Relaxed structures from a DFT study of interstitial F at the Al core of the 30° Shockley partial in AlP (F-43m)

They can include metastable forms and reference structures, such as a clean host or a free molecule. Learned potentials proposed many of the starting structures, and made any amorphous part.

The defect in the dipole's cell (Al288FP288, charge -2, net moment 1 μB), relaxed in r2SCAN:
577
Lattice="20.7067 -18.9869 0.9243 19.6401 18.9869 -0.847 0 0 15.4947" pbc="T T T"
P 12.065 9.08 -0.354
Al 27.743 9.875 -0.306
P 16.599 5.922 -0.198
P 23.321 5.916 -0.173
Al 18.84 6.705 -0.168
Al 25.552 6.7 -0.231
P 18.817 9.075 -0.177
P 25.52 9.07 -0.23
Al 14.316 9.866 -0.241
Al 21.054 9.862 -0.175
P 14.344 12.241 -0.212
Al 23.293 13.024 -0.168
Al 23.389 3.546 -0.121
P 21.06 12.233 -0.136
Al 16.592 13.027 -0.142
P 16.666 15.399 -0.055
P 23.322 15.395 -0.093
Al 14.67 0.395 0.026
Al 18.912 16.205 -0.035
P 12.503 -0.438 0.09
Al 25.954 -2.763 0.198
Al 12.538 -2.809 0.26
P 28.296 -6.703 0.365
Al 10.359 -6.06 0.448
P 30.564 -3.475 0.362
Al 30.548 -5.872 0.467
P 10.379 -3.737 0.454
P 8.102 -6.758 0.575
Al 5.9 -2.779 0.693
Al 32.832 -2.726 0.797
P 5.957 -0.401 0.849
Al 3.794 0.423 0.933
P 39.798 -0.405 1.034
Al 37.58 0.394 1.095
P 33.004 -0.367 1.18
P 4.087 2.784 1.165
Al 6.368 3.545 1.234
P 6.42 5.922 1.326
Al 33.311 3.612 1.416
P 33.349 5.976 1.455
Al 8.682 6.688 1.496
P 11.027 2.709 1.603
P 31.084 2.92 1.565
Al 28.883 6.76 1.595
P 28.868 9.119 1.615
Al 10.943 9.904 1.563
P 9.23 -0.587 1.695
Al 13.262 3.544 1.719
P 13.212 5.919 1.652
P 26.67 5.931 1.702
Al 15.459 6.706 1.727
P 15.446 9.079 1.709
Al 24.406 9.858 1.718
P 29 -0.417 1.842
P 17.797 2.76 1.82
P 24.508 2.758 1.82
Al 20.032 3.546 1.831
Al 26.729 3.557 1.751
P 19.967 5.916 1.775
Al 22.201 6.703 1.764
P 22.173 9.073 1.757
Al 17.69 9.864 1.758
P 17.707 12.236 1.798
P 24.402 12.226 1.752
Al 19.948 13.028 1.81
Al 24.644 0.386 1.926
P 20.011 15.401 1.89
Al 22.246 16.208 1.869
P 15.725 -0.4 2.008
P 22.419 -0.406 1.959
Al 11.338 0.37 1.97
Al 17.942 0.394 1.968
P 18.089 -16.216 2.13
Al 20.322 -15.416 2.093
P 20.325 -3.558 2.095
Al 15.844 -2.769 2.121
Al 22.563 -2.773 2.096
P 20.39 -13.042 2.167
Al 22.632 -12.252 2.175
Al 15.935 -12.238 2.224
P 15.94 -9.869 2.247
P 22.654 -9.879 2.199
Al 18.171 -9.085 2.202
Al 24.902 -9.092 2.241
P 18.146 -6.715 2.182
P 24.89 -6.719 2.209
Al 20.38 -5.928 2.163
P 13.63 -3.573 2.214
P 27.093 -3.556 2.179
Al 29.339 -2.736 2.218
Al 31.06 0.643 2.167
Al 13.672 -5.942 2.261
Al 27.142 -5.927 2.275
Al 9.225 -2.87 2.329
P 29.409 -9.91 2.379
Al 11.468 -9.111 2.373
P 11.456 -6.753 2.401
P 31.662 -6.694 2.451
Al 6.988 -5.971 2.525
Al 33.922 -5.94 2.641
P 7.001 -3.611 2.585
P 33.984 -3.564 2.719
Al 7.272 0.376 2.697
Al 36.251 -2.784 2.81
P 2.74 -0.403 2.873
Al 0.532 0.404 2.927
P 36.459 -0.414 3.01
Al 34.235 0.36 3.109
P 7.538 2.718 3.159
P 34.388 2.755 3.318
Al 32.236 6.747 3.411
Al 9.823 3.459 3.477
Al 30.03 3.678 3.538
P 9.819 5.855 3.458
P 29.99 6.03 3.528
P 12.056 9.093 3.53
Al 12.058 6.703 3.568
Al 25.555 6.711 3.646
P 25.526 9.081 3.646
Al 14.308 9.874 3.634
Al 27.752 9.886 3.567
P 14.409 2.751 3.691
P 27.847 2.77 3.678
Al 16.654 3.544 3.74
Al 23.389 3.548 3.75
P 16.596 5.915 3.676
P 23.325 5.92 3.699
Al 18.837 6.702 3.706
P 18.818 9.073 3.694
Al 21.056 9.864 3.699
P 14.323 12.25 3.673
P 21.07 12.237 3.734
Al 16.576 13.028 3.736
Al 23.304 13.032 3.704
Al 27.952 0.384 3.806
P 21.162 2.757 3.776
P 16.658 15.4 3.815
P 23.357 15.407 3.78
Al 18.9 16.203 3.837
P 19.082 -0.403 3.902
P 25.732 -0.405 3.891
Al 14.553 0.388 3.917
Al 21.301 0.388 3.886
P 21.43 -16.209 4.023
Al 23.679 -15.413 4.033
Al 19.196 -2.771 4.021
P 12.314 -0.412 4.012
Al 16.969 -15.426 4.079
P 17.037 -13.047 4.147
P 23.75 -13.039 4.114
Al 19.27 -12.253 4.11
P 19.286 -9.879 4.136
Al 21.525 -9.09 4.132
P 21.502 -6.718 4.107
Al 17.028 -5.931 4.121
Al 23.745 -5.933 4.129
P 16.973 -3.563 4.055
P 23.696 -3.562 4.053
Al 12.493 -2.776 4.139
Al 25.942 -2.768 4.091
Al 26.004 -12.255 4.178
P 26.033 -9.877 4.191
Al 14.823 -9.09 4.195
P 14.802 -6.725 4.184
P 28.298 -6.697 4.23
P 30.575 -3.461 4.2
P 12.599 -9.884 4.283
Al 28.287 -9.083 4.295
Al 10.318 -5.929 4.329
P 10.273 -3.541 4.339
P 8.099 -6.738 4.448
Al 30.552 -5.865 4.38
Al 5.956 -2.783 4.564
Al 32.863 -2.753 4.663
P 6.172 -0.408 4.674
Al 3.933 0.397 4.783
Al 31.119 0.647 4.759
P 39.747 -0.406 4.916
Al 37.531 0.395 4.982
P 4.111 2.769 5.031
P 33.185 -0.427 5.079
Al 6.382 3.539 5.09
P 6.426 5.916 5.19
Al 33.333 3.62 5.279
P 33.357 5.982 5.33
Al 8.687 6.685 5.361
Al 10.93 9.95 5.442
P 10.988 2.686 5.494
P 31.125 2.906 5.453
P 13.205 5.897 5.522
Al 28.878 6.765 5.481
P 28.866 9.123 5.492
Al 13.242 3.519 5.597
Al 26.727 3.549 5.614
P 19.968 5.916 5.648
P 26.669 5.925 5.576
Al 15.452 6.698 5.598
Al 22.202 6.701 5.637
P 15.445 9.072 5.576
P 22.172 9.071 5.631
Al 17.689 9.861 5.628
Al 24.404 9.856 5.593
P 24.397 12.223 5.63
P 29.161 -0.322 5.733
P 17.802 2.76 5.691
P 24.501 2.762 5.69
Al 20.036 3.545 5.704
P 17.715 12.234 5.66
Al 19.953 13.029 5.677
Al 22.247 16.211 5.732
P 15.742 -0.405 5.833
P 22.402 -0.408 5.841
Al 17.954 0.393 5.818
Al 24.62 0.392 5.812
P 20.011 15.402 5.757
P 18.075 -16.215 6.003
Al 20.311 -15.416 5.967
P 20.384 -13.042 6.04
Al 22.626 -12.248 6.05
Al 20.381 -5.93 6.042
P 20.315 -3.561 5.971
Al 15.847 -2.773 5.982
Al 22.549 -2.776 5.97
Al 29.373 -2.654 6.047
Al 11.202 0.355 5.992
Al 15.941 -12.234 6.098
P 15.941 -9.866 6.125
P 22.651 -9.875 6.072
Al 18.172 -9.084 6.078
Al 24.9 -9.087 6.118
P 18.146 -6.715 6.061
P 24.88 -6.712 6.075
Al 13.676 -5.947 6.122
Al 27.129 -5.918 6.133
P 13.633 -3.58 6.057
P 27.123 -3.531 6.051
P 29.413 -9.918 6.245
Al 11.468 -9.115 6.222
P 11.458 -6.758 6.22
P 31.602 -6.651 6.404
Al 6.984 -5.979 6.408
Al 9.207 -2.867 6.38
Al 33.878 -5.939 6.531
P 6.985 -3.622 6.489
P 34.003 -3.564 6.6
Al 36.254 -2.779 6.685
P 2.76 -0.397 6.693
Al 7.132 0.405 6.719
Al 0.546 0.402 6.765
P 36.426 -0.405 6.918
P 9.224 -0.575 6.992
Al 34.205 0.417 7.04
P 7.503 2.748 7.048
P 34.394 2.79 7.2
P 9.811 5.864 7.335
Al 32.23 6.749 7.284
Al 9.803 3.471 7.361
Al 30.005 3.627 7.395
P 29.996 5.993 7.394
Al 12.059 6.694 7.432
P 12.067 9.075 7.38
Al 27.743 9.875 7.444
P 16.599 5.922 7.548
Al 25.552 6.699 7.522
P 25.52 9.07 7.52
Al 14.314 9.869 7.504
P 14.354 12.243 7.524
P 14.427 2.755 7.56
P 27.824 2.766 7.552
Al 23.391 3.544 7.629
Al 16.662 3.553 7.609
P 23.321 5.915 7.575
Al 18.839 6.705 7.579
P 18.816 9.075 7.568
Al 21.053 9.863 7.572
P 21.06 12.234 7.608
Al 16.596 13.028 7.598
Al 23.292 13.024 7.579
P 25.765 -0.386 7.738
Al 28.008 0.39 7.676
P 21.161 2.754 7.652
P 16.666 15.401 7.689
P 23.32 15.395 7.655
Al 18.91 16.205 7.711
P 12.503 -0.438 7.838
P 19.057 -0.401 7.782
Al 14.671 0.395 7.772
Al 21.284 0.384 7.767
P 21.432 -16.212 7.889
Al 23.682 -15.419 7.895
P 16.96 -3.559 7.931
P 23.688 -3.561 7.917
Al 19.188 -2.77 7.899
Al 25.925 -2.749 7.943
Al 16.978 -15.417 7.959
P 17.04 -13.041 8.023
P 23.746 -13.048 7.98
Al 19.272 -12.25 7.987
Al 26.001 -12.273 8.047
P 19.289 -9.877 8.01
Al 21.528 -9.088 8.008
P 21.511 -6.717 7.984
Al 17.019 -5.929 7.997
Al 23.758 -5.933 8.012
P 30.646 -3.342 7.957
Al 12.538 -2.808 8.009
P 26.02 -9.9 8.063
Al 14.814 -9.088 8.07
Al 28.272 -9.107 8.149
P 28.241 -6.75 8.058
P 14.79 -6.719 8.06
P 12.583 -9.87 8.157
Al 10.359 -6.06 8.197
P 10.379 -3.737 8.203
P 8.102 -6.758 8.323
Al 30.423 -5.728 8.389
Al 5.899 -2.779 8.441
Al 32.868 -2.688 8.513
P 5.957 -0.401 8.596
Al 3.793 0.422 8.681
P 39.799 -0.406 8.781
Al 37.581 0.394 8.84
P 33.018 -0.344 8.938
P 4.086 2.782 8.912
Al 6.368 3.544 8.981
P 6.42 5.92 9.073
Al 33.304 3.602 9.162
P 33.347 5.969 9.202
Al 8.682 6.693 9.241
P 31.081 2.894 9.314
Al 28.883 6.757 9.345
Al 10.96 9.884 9.307
P 9.23 -0.587 9.442
P 11.026 2.71 9.351
P 13.213 5.914 9.394
P 28.868 9.117 9.364
Al 13.263 3.541 9.464
Al 26.737 3.545 9.503
P 19.966 5.916 9.522
P 26.672 5.922 9.451
Al 15.459 6.706 9.472
Al 22.201 6.702 9.512
P 15.448 9.078 9.452
P 22.171 9.073 9.505
Al 17.691 9.866 9.504
Al 24.405 9.859 9.466
P 17.712 12.238 9.54
P 24.4 12.227 9.5
P 29.008 -0.541 9.593
P 17.797 2.76 9.567
P 24.511 2.757 9.569
Al 20.032 3.545 9.578
Al 19.95 13.029 9.555
P 20.006 15.402 9.64
Al 22.243 16.208 9.617
P 22.422 -0.407 9.708
Al 11.337 0.371 9.717
Al 17.943 0.393 9.715
Al 24.649 0.384 9.677
Al 20.32 -15.418 9.84
P 20.323 -3.56 9.843
Al 22.561 -2.776 9.844
P 15.726 -0.4 9.755
P 18.088 -16.216 9.876
P 20.387 -13.044 9.914
Al 22.629 -12.255 9.923
P 22.65 -9.883 9.947
Al 18.17 -9.086 9.95
P 18.148 -6.716 9.931
Al 20.383 -5.93 9.913
F 29.512 -4.952 9.901
P 27.016 -3.534 9.912
Al 29.373 -2.997 9.921
Al 15.846 -2.769 9.869
Al 31.023 0.601 9.905
Al 15.932 -12.241 9.972
P 15.938 -9.872 9.995
Al 24.896 -9.09 9.988
P 24.894 -6.723 9.959
Al 13.673 -5.942 10.008
Al 27.162 -5.913 10.001
P 13.632 -3.573 9.961
P 29.41 -9.907 10.122
Al 11.468 -9.113 10.121
P 11.456 -6.755 10.149
Al 9.225 -2.87 10.077
P 31.736 -6.743 10.196
Al 6.986 -5.971 10.273
P 7 -3.611 10.333
Al 33.951 -5.944 10.388
Al 7.271 0.375 10.445
P 33.984 -3.562 10.457
Al 36.246 -2.784 10.554
P 2.739 -0.403 10.621
Al 0.531 0.403 10.675
P 36.466 -0.414 10.758
Al 34.249 0.376 10.856
P 7.538 2.717 10.907
P 34.393 2.766 11.067
Al 9.821 3.459 11.225
P 9.818 5.856 11.206
Al 32.235 6.741 11.158
Al 30.028 3.665 11.28
P 29.991 6.02 11.274
Al 12.064 6.685 11.315
P 12.071 9.066 11.273
Al 27.751 9.885 11.314
P 27.855 2.736 11.424
P 14.409 2.752 11.438
P 16.594 5.915 11.423
P 23.324 5.919 11.446
Al 25.555 6.71 11.391
P 18.817 9.074 11.442
P 25.525 9.08 11.392
Al 14.316 9.869 11.381
Al 21.055 9.865 11.446
P 14.354 12.246 11.418
Al 27.984 0.333 11.528
P 21.162 2.756 11.523
Al 16.653 3.544 11.487
Al 23.389 3.547 11.497
Al 18.836 6.702 11.453
P 21.068 12.238 11.482
Al 16.596 13.03 11.485
Al 23.303 13.033 11.452
P 23.356 15.408 11.527
P 19.083 -0.403 11.65
P 25.739 -0.398 11.646
Al 21.302 0.387 11.632
P 16.648 15.404 11.569
Al 18.894 16.205 11.587
Al 14.553 0.388 11.664
P 21.428 -16.209 11.771
Al 16.972 -15.421 11.827
Al 23.678 -15.414 11.78
P 16.974 -3.564 11.803
P 23.684 -3.566 11.809
Al 19.198 -2.772 11.771
Al 25.923 -2.759 11.832
P 12.314 -0.412 11.759
P 17.038 -13.044 11.895
P 23.748 -13.042 11.861
Al 19.27 -12.252 11.858
Al 26.002 -12.258 11.924
P 19.286 -9.878 11.884
P 26.031 -9.883 11.936
Al 14.823 -9.092 11.942
Al 21.526 -9.089 11.879
P 14.803 -6.726 11.931
P 21.507 -6.719 11.859
Al 17.028 -5.932 11.869
Al 23.755 -5.937 11.874
Al 12.493 -2.777 11.886
P 12.599 -9.888 12.03
Al 28.285 -9.089 12.042
P 28.291 -6.717 11.997
Al 30.553 -5.849 12.047
P 30.63 -3.437 12.03
Al 10.317 -5.929 12.075
P 10.273 -3.541 12.086
P 8.098 -6.738 12.195
Al 5.955 -2.782 12.311
Al 32.889 -2.741 12.419
P 6.171 -0.408 12.421
Al 3.932 0.398 12.531
Al 31.117 0.635 12.501
P 39.749 -0.405 12.665
Al 37.533 0.395 12.73
P 33.198 -0.413 12.822
P 4.111 2.77 12.779
Al 6.382 3.539 12.838
P 6.427 5.918 12.937
Al 33.333 3.618 13.029
P 33.357 5.98 13.079
Al 8.687 6.684 13.112
P 10.988 2.686 13.241
P 31.126 2.896 13.197
Al 28.878 6.763 13.224
P 28.866 9.121 13.238
Al 10.944 9.905 13.179
Al 13.242 3.517 13.348
Al 26.728 3.544 13.345
P 13.206 5.895 13.276
P 26.669 5.922 13.318
Al 15.453 6.696 13.347
P 15.447 9.07 13.327
Al 24.404 9.856 13.339
P 17.801 2.76 13.438
P 24.501 2.761 13.439
P 19.967 5.916 13.395
Al 22.202 6.701 13.383
P 22.171 9.071 13.378
Al 17.691 9.861 13.377
P 17.717 12.234 13.416
P 24.396 12.223 13.377
Al 19.955 13.029 13.428
P 29.174 -0.354 13.498
Al 20.035 3.546 13.45
P 20.01 15.402 13.504
Al 22.246 16.212 13.479
P 15.741 -0.405 13.581
P 22.401 -0.408 13.59
Al 17.953 0.393 13.565
Al 24.62 0.39 13.559
Al 20.312 -15.415 13.715
P 20.317 -3.561 13.724
Al 15.846 -2.773 13.729
Al 22.551 -2.776 13.724
Al 11.202 0.355 13.738
P 18.076 -16.215 13.751
P 20.386 -13.041 13.788
Al 15.941 -12.235 13.846
Al 22.628 -12.246 13.796
P 22.655 -9.873 13.82
Al 18.172 -9.084 13.826
P 18.147 -6.714 13.809
P 24.895 -6.712 13.831
Al 20.382 -5.93 13.789
P 13.633 -3.58 13.804
P 27.124 -3.538 13.792
P 15.941 -9.867 13.873
Al 24.904 -9.086 13.862
Al 13.676 -5.947 13.868
Al 27.151 -5.919 13.894
Al 29.379 -2.691 13.852
P 29.413 -9.916 13.999
Al 11.468 -9.116 13.968
P 11.458 -6.759 13.967
P 31.664 -6.698 14.053
Al 9.207 -2.867 14.127
Al 6.983 -5.979 14.155
P 6.985 -3.622 14.236
Al 33.917 -5.94 14.268
P 33.987 -3.564 14.37
Al 36.246 -2.777 14.446
P 2.761 -0.397 14.441
Al 0.548 0.404 14.514
Al 7.132 0.405 14.466
P 9.225 -0.575 14.739
P 36.427 -0.404 14.668
Al 34.206 0.416 14.787
P 7.503 2.749 14.796
P 34.394 2.789 14.953
Al 32.231 6.751 15.031
Al 9.804 3.469 15.109
Al 30.007 3.631 15.132
P 9.812 5.863 15.084
P 29.996 5.996 15.139
Al 12.059 6.694 15.186
P 14.427 2.755 15.311
P 27.82 2.783 15.294
Al 27.984 0.416 15.377
P 21.16 2.756 15.399
Al 16.662 3.553 15.358
P 19.055 -0.4 15.53
P 25.763 -0.398 15.489
Al 21.281 0.386 15.512
P 21.434 -16.209 15.637
Al 23.686 -15.414 15.643
Al 19.186 -2.769 15.647
Al 16.979 -15.417 15.708
P 23.753 -13.041 15.728
Al 19.273 -12.249 15.734
P 21.513 -6.716 15.731
Al 17.018 -5.928 15.743
P 16.959 -3.558 15.679
P 23.706 -3.558 15.673
P 17.041 -13.041 15.77
Al 26.009 -12.264 15.793
P 19.291 -9.876 15.758
P 26.035 -9.884 15.81
Al 14.814 -9.087 15.817
Al 21.53 -9.087 15.754
P 14.789 -6.718 15.807
Al 23.757 -5.93 15.751
P 12.583 -9.868 15.904
Al 28.289 -9.09 15.911
